DFT results

1. MoOs2Al (Fm-3m): MACE-MPA-0 (machine-learned potential) compression modulus 364 GPa
2. tetragonal Ni6CoMn (P4/mmm, no. 123): MEAM (force field) compression modulus 186 GPa
3. tetragonal ScInRb2Se4 (I-42m, no. 121): AM05 compression modulus 20 GPa
4. MgCd2ZnS4 (P3m1): PBEsol compression modulus 63 GPa